{"compound": "Ba4InSn3", "space_group": "Pmm2", "method": "r2SCAN meta-GGA", "resistivity at 300 K [μΩ cm]": 91.6}
{"compound": "CaPdP", "space_group": "P63/mmc", "system": "wavelength: 620, thickness: 10", "method": "r2SCAN, for the best-conducting or the mean polarisation", "energy of the lowest plasmon for the best-conducting or the mean polarisation [eV]": 3.63}
{"compound": "HgAs2O6", "space_group": "P-31m", "method": "the Wannier-Mott model (on r2SCAN's masses and permittivity)", "radius of the exciton by the Wannier-Mott model [Å]": 7.5, "binding energy of the exciton by the Wannier-Mott model [eV]": 0.228}
{"compound": "La4O5Te", "space_group": "P-3m1", "method": "r2SCAN, on the structure from HSE06, of the electrons alone, at long wavelengths", "refractive index in r2SCAN": 2.319, "birefringence in r2SCAN": 0.037}